## amorphous InGaZnO4 (cooled at 3 K/ps), H atom (neighbours In at 2.02 Å (which has 4 O), In at 2.13 Å (5 O), In at 2.21 Å (5 O); nearest O at 2.83 and 2.85 Å) at an O vacancy holding one H (charge +1; as H on metal; the missing O was bonded to 3 In; nearest metals In at 2.1 Å, In at 2.1 Å, In at 2.2 Å, Zn at 2.9 Å and Ga at 3.4 Å)
r2SCAN results
remark: such values missed their lab check, which had only other elements; a learned potential made the glass
²H quadrupolar coupling constant (C_Q): -0.028 MHz
asymmetry η_Q of the quadrupole coupling tensor: 0.46

## bare Ru(0001) slab, C atom (bonded to H, 2 C and Ru, and to Ru of the surface; one of 2 alike) of intact adsorbed Ru(EtCp)2, surface concentration Γ = 0.99 nm⁻²
PBEsol ΔSCF on r²SCAN+rVV10 geometries results
remark: not checked against measurements; at best metastable, as a reacted form is lower
carbon 1s core-electron binding energy plus the adsorbate-free surface's work function, relative to C bonded to H, 2 C and Ru in gas-phase bis(ethylcyclopentadienyl)ruthenium(II) (1.43, 1.43 and 2.18 Å from its heavy neighbours): 0.23 eV

## W_5 cluster on α-cristobalite SiO₂(101) with 4.9 Si-CH₃ groups per nm², most stable configuration found, no reaction with the surface
rev-vdW-DF2 results
remark: the same calculation in r2SCAN+rVV10 missed its lab check; rests on an intact structure that is metastable against reacting with the surface
cluster binding energy per atom vs. separated adatoms on the surface (positive = bound): 4.53 eV
adatom detachment energy (one atom, final state an isolated adatom): 6.31 eV
fragmentation energy, N → 3 + 2 atoms, both fragments adsorbed: 6.79 eV

## TiSi₂ [Fddd, no. 70], native Si interstitial (Siᵢ), axes labelled so that c > b > a
PBEsol + transition-state theory with r²SCAN vibrations results
remark: the same calculation in r2SCAN missed its lab check on diffusion in compounds
lg D of the migrating defect in the [001] direction (c axis), D in cm² s⁻¹, 300 °C: -5.5

## the reaction Mo(N(CH3)2)4* → Mo(CH3NCH2)(N(CH3)2)3* + H* on Mo(110)
RPBE//rev-vdW-DF2 results
forward activation barrier from the adsorbed reactant: 0.21 eV
apparent activation energy relative to the gas-phase reactant: -0.26 eV

## bare Ta(110) slab, Cl atom (bonded to 3 Ta of the surface; Cl-surface Ta 2.52 to 2.72 Å) of reacted AlCl3 (split into Al (on Ta) and 3 × Cl (on Ta)), surface concentration Γ = 0.81 nm⁻²
PBEsol ΔSCF on r²SCAN+rVV10 geometries results
remark: its lab check passed, but had no case like this; other products may be lower
Cl 2p3/2 BE (vs. E_F, one-point calibration to experiment): 199.93 eV

## alpha-Al2O3 [R-3c], interstitial N, charge +2, spin 1/2, about C1 symmetry, nucleus: Al with 6 O at 1.79 to 2.13 Å, 2.91 Å from the atom with the most spin
r²SCAN on HSE06 geometries results
remark: a lower, rearranged state exists
quadrupole coupling constant C_Q(²⁷Al): 7.23 MHz
atomic spin population (Voronoi partitioning): 0.006 electrons

## B and Gd co-doped wurtzite AlN (8.33% and 8.33% of cation sites, respectively), zero stress, single Al₄₀B₄Gd₄N₄₈ SQS, monodomain state
LDA results
remark: not checked against measurements
elastic modulus C11: 339 GPa
elastic modulus C12: 139 GPa
elastic modulus C13: 125 GPa
elastic modulus C33: 330 GPa
elastic modulus C44: 96 GPa